Computed values

formula & symmetry & system & method & remark & result \\
\hline
SiH3(NMe2) adsorbed on 4H-SiC(000-1), with one H on each top C atom & - & coverage 1.02 per nm², intact & RPBE-D3//r2SCAN+rVV10 & not checked against measurements & electronic adsorption energy ΔE$_{ads}$, exothermic negative -0.44 eV \\
amorphous Ga-Zn-O with Ga:Zn = 1:2 & - & O atom (bonded to 1 Ga and 3 Zn; 3.58 Å from the defect) at an O vacancy with one H 2.4 Å away (charge -1; as H on metal; the missing O was bonded to 1 Ga and 3 Zn; the metals nearest to the vacant site are Zn at 1.6 Å, Ga at 1.8 Å, Zn at 2.0 Å, Zn at 2.5 Å and Zn at 3.5 Å) & r²SCAN & such values missed their lab check; a learned potential made the glass; metals trap two of the electrons, and in HSE06 such forms are almost never as stable as charge +1 & C_Q (e²qQ/h) of ¹⁷O 2.89 MHz; EFG asymmetry parameter η 0.40 \\
amorphous Ga2O3 & - & O atom (bonded to 3 Ga; to 4 Ga without the defect; 1.80 Å from the defect) at an O vacancy (charge +2; the missing O was bonded to 4 Ga; nearest metals Ga at 2.0 Å, Ga at 2.1 Å, Ga at 2.5 Å, Ga at 2.7 Å and Ga at 3.1 Å) & r²SCAN & such values missed their lab check; a learned potential made the glass; the sign means little, as η is near 1 & C_Q (e²qQ/h) of ¹⁷O 3.63 MHz; EFG asymmetry parameter η 0.90 \\
SiH$_3$CH$_3$* → SiH$_2$CH$_3$* + H* on Ni/Si-terminated NiSi(111) with 0.6 iPr-dad per nm² & - & 1.54 nm² cell, iPr-dad: 1,4-diisopropyl-1,4-diazabutadiene & r2SCAN+rVV10//rev-vdW-DF2 & the same calculation in rev-vdW-DF2 missed its lab check on clean surfaces' barriers; the saddle is mainly another motion than the bond's breaking & reverse activation energy relative to the separately adsorbed products 1.61 eV; transition-state energy relative to the gas-phase reactant -0.23 eV \\
amorphous InGaZnO_x (In/Ga/Zn molar ratio 1/4/1) & - & O atom (bonded to 2 Ga and 2 Zn; 2.64 Å from the defect) at an O vacancy holding one H (charge +1; as H on metal; the missing O was bonded to 1 In, 1 Ga and 2 Zn; nearest metals Zn at 1.9 Å, Zn at 1.9 Å, In at 2.2 Å, Ga at 2.5 Å and Ga at 3.6 Å) & r²SCAN & such values missed their lab check; a learned potential made the glass & C_Q (e²qQ/h) of ¹⁷O 4.38 MHz; EFG asymmetry parameter η 0.33 \\
the reaction SiH2* → SiH* + H* on Ir(100) & - & - & rev-vdW-DF2 & not checked against measurements & reaction energy for separately adsorbed reactants and products -1.72 eV \\
(101) surface of α-cristobalite SiO$_2$ with a single-silanol density of 4.9 nm⁻² & - & C atom (in a molecule with no bond to the surface; bonded to 3 H and C; one of 4 alike) of intact adsorbed Ni(acac)2, θ = 0.61 nm⁻² & r2SCAN ΔSCF on r2SCAN+rVV10 geometries & its lab check passed, but had no case like this & C 1s core ionization energy (relative to the vacuum level of the surface with no adsorbate, calibrated using one experimental peak) 290.78 eV \\
clean Mo(110) & - & band of the symmetric Mo-C stretch of C bonded to three Mo and O (one mode per cell) at the reacting site after the step CoCp(CO)2 → Co(C5H5)(CO)* + CO*, computational cell 1.1 nm² in area & r2SCAN+rVV10 & the product may have lower forms & mean length of the bonds involved in the stretch 2.088 Å; interatomic force constant along the bond axis, from the Cartesian Hessian 10.4 eV/Å²; contribution of the assigned motion to the band 71 % \\
amorphous Ga-Zn-O with Ga:Zn = 5:1 & - & O atom (bonded to 3 Ga and 1 Zn at 1.87 to 2.42 Å), non-defective cell, melt-quench realization 6 & r2SCAN with semicore states & such values missed their lab check; a learned potential made the glass & C_Q (e²qQ/h) of ¹⁷O 4.76 MHz \\
gallium nitride & - & beryllium dopant on a gallium site complexed with a nitrogen-site vacancy, charge-state-specific ground-state geometry & HSE & not checked against measurements & Ω$_{rel}$ for q = +2 with E$_F$ at the valence-band maximum 3.4 Å3; ΔV$_{rel}$ (q = +2, E$_F$ = E$_C$) 15.6 Å3; slope of defect formation energy vs. (001) biaxial tensile strain, charge state +2, Fermi level at VBM -142 meV/%; strain derivative of the defect formation energy for uniaxial stress along [100] (tensile strain positive), charge state +2, E$_F$ at the VBM, minimum over defect orientations -61 meV/%; maximum strain derivative of the defect formation energy over orientations, uniaxial tension along [100], charge state +2, Fermi level at the VBM -22 meV/% \\
Si-O bond breaking in silicon oxynitride (modeled by the cluster Si(NH$_2$)$_2$(OH)-OSiH$_3$) by H2O with assistance from NH$_3$ in aqueous solution & - & associative alternative to the lowest reaction path identified, at 1 M etchant with 3 more explicit waters & LC-ωPBE-D3(BJ)/SMD//B3LYP-D4 & this method missed its lab check & Gibbs free energy barrier at 25 °C (largest rise from the reactants or any preceding minimum) 85.1 kJ mol⁻¹ \\
the aqueous cleavage of the Si-Si bond of SiH(SiH3)2-SiH3 (a cluster model of silicon) by HF & - & 2 further explicit waters, etchant at 1 mol/L, direct path with no adduct & ωB97M-V/C-PCM//B3LYP-D4 & this method missed its lab check & Gibbs free energy barrier at 25 °C (largest rise from the reactants or any preceding minimum) 151.4 kJ mol⁻¹; log10 of the Eyring rate constant per bond (s⁻¹) at 25 °C and 1 M etchant -13.7 \\
polar orthorhombic (Pca21) HfO2 with N on 3.12% of the anion sites and compensating vacancies on 1.56% of the O sites & - & (111) film at 0% biaxial strain, Hf32O61N2 cell, uniform polarization reversal through the tetragonal structure & r2SCAN+rVV10 & - & transition-state volume per cation 33.15 Å3; theoretical band gap (at the transition state) 4.1 eV \\
amorphous In-Ga-Zn oxide (In:Ga:Zn = 1:3:6) & - & O atom (bonded to 1 In, 1 Ga and 1 Zn at 1.81 to 2.07 Å), defect-free, quenched sample 7 & r2SCAN with semicore states & such values missed their lab check; a learned potential made the glass & C_Q (e²qQ/h) of ¹⁷O 5.49 MHz \\
bare C54-TiSi2(001) & - & surface Ti atom (bonded to H and 8 Si, and to Si of the adsorbate; level with the adsorbate-free surface's top heavy atom; one of 2 alike) beside reacted SiH3Cl (split into SiH3 (on Si and Ti) and Cl (on Ti)), coverage 0.64 per nm² & RPBE ΔSCF on r2SCAN+rVV10 geometries & its lab check passed, but had no case like this; the thin slab distorts; the surface is metastable, as it has a lower form; its calibration, in a metal, may not carry over; other products may be lower & Ti 2p3/2 binding energy (referenced to the Fermi level, calibrated to one measured line) 453.88 eV \\
HfSiO4 & I41/amd & Ti on Hf's site next to a vacancy of O, charge +1, spin 1/2, about Cs symmetry, nucleus: Si with 4 O at 1.63 to 1.65 Å, 3.56 Å from the atom with the most spin & HSE & - & atomic spin population (Voronoi partitioning) 0.002 electrons; s-projected spin magnetization within the atom's PAW sphere 0.001 electrons; p-orbital spin population in the atom's PAW sphere 0.001 electrons \\
bare monoclinic HfO2(-111) & - & one impact of a neutral 25 eV He atom, incident along the normal, on a line that passes 0.80 Å from O 1.2 Å below the top and 1.59 Å from Hf 1.2 Å below the top, slab at 0 K, depths below the host's highest atom, negative above it & r2SCAN molecular dynamics & one trajectory, not a mean & depth of the projectile at t = 13.1 fs 1.54 Å; depth of the projectile at t = 15.2 fs 2.00 Å; depth of the projectile at t = 26 fs 3.47 Å; depth of the projectile at t = 41.7 fs 2.21 Å; depth of the projectile at t = 85.3 fs 1.85 Å; depth of the projectile at t = 179.6 fs 2.78 Å \\
amorphous Ga-Zn-O with Ga:Zn = 1:1 & - & O atom (neighbours Ga at 1.85 Å (which has 4 O), Ga at 1.88 Å (4 O), Zn at 1.94 Å (4 O)), quenched structure 1, no defects, broadening of 1 eV, energy axis shifted so the ZnO peak matches experiment & LAK with a full core hole on r2SCAN geometries & not checked against measurements; a learned potential made the glass & oxygen K-edge photoabsorption cross section at peak 1 of 2 0.87 Mb; maximum cross-section σ$_{max}$ of O K-edge absorption peak 2 of 2 1.08 Mb \\
O$_2$ adsorbed on Al/Cu-terminated θ-CuAl$_2$ (101) slab & - & - & rev-vdW-DF2 & some starts fell apart, so it may be short-lived & change in zero-point energy upon adsorption 0.04 eV; Bader net charge Q$_{ads}$ -1.67 e; adsorption-induced work function shift Δφ for a surface area of 1.41 nm² per adsorbate 0.30 eV; ω$_{max}$ of the adsorbate (harmonic) 604 cm⁻¹ \\
cubic yttrium oxide & - & interstitial nickel, most stable configuration on the diffusion path & r²SCAN & not checked against measurements & defect relaxation volume for q = 0 11.0 Å3 \\
reaction Rh(C2H4)2(Cp)* → Rh(C2H4)2* + (Cp)* on Rh(211) precovered with 7.9 O per nm² & - & slab area 1.78 × 10⁻¹⁴ cm² per cell & harmonic transition-state theory on RPBE//rev-vdW-DF2 & the layer rearranges into a higher form than its reference, and a lower one may exist; only an estimate, as no saddle converged; may be too fast, as any rise to the separated fragments isn't counted & base-10 logarithm of the reaction probability per incident gas molecule at 300 °C, if not blocked by the layer -24.6 \\
amorphous InGaZnO_x (In/Ga/Zn molar ratio 3/2/1) & - & H atom (neighbours Ga at 1.67 Å (which has 3 O), Ga at 1.68 Å (3 O); nearest O at 2.62 and 2.64 Å) at an O vacancy holding one H (charge -1; as H on metal; the missing O was bonded to 2 In and 2 Ga; nearest metals Ga at 1.7 Å, Ga at 1.9 Å, In at 2.9 Å, In at 3.4 Å and In at 3.4 Å) & HSE06 on r2SCAN geometries & such values missed their lab check, which had only other elements; a learned potential made the glass; it may ionize in a larger cell; metals trap two of the electrons, and in HSE06 such forms are almost never as stable as charge +1; includes a lasting rearrangement of the glass & ²H quadrupole coupling constant C_Q 0.069 MHz; EFG asymmetry parameter η 0.55 \\
reaction Ta(N(CH$_3$)$_2$)4(NH$_3$)* → Ta(N(CH$_3$)$_2$)4(NH$_2$)* + H* on N-terminated ε-TaN(10-11) & - & - & r2SCAN+rVV10//rev-vdW-DF2 & the same calculation in rev-vdW-DF2 missed its lab check & E$_{TS}$ − E$_{IS}$, with the adsorbed reactant as initial state 0.48 eV \\
insertion channel of the gas-phase SiHCl + Ga(CH$_3$)$_3$ reaction leading to Ga(SiHClCH$_3$)(CH$_3$)$_2$ & - & - & ωB97X-D3(BJ) & - & ΔS$_{rxn}$ at 298 K and 1 bar -153.9 J/(mol K); reaction zero-point energy change ΔE$_{ZPE}$ 12.9 kJ mol⁻¹ \\